r²SCAN+rVV10 predicts that the reaction PH3 → PH2* + H* on clean Ge(100)-p(2×2) with buckled dimers (1.28 nm² periodic slab model) has a P–Ge separation at the saddle point for the bond that forms of 2.35 Å, a H–Ge separation at the saddle point for the bond that forms of 1.81 Å, a d$_{TS}$(P–H) of the bond cleaved in the reaction of 1.80 Å, a lower limit of the transition-state imaginary frequency of 881 cm^-1 and a zero-point correction to the TS energy referenced to the separated reactants of -0.05 eV.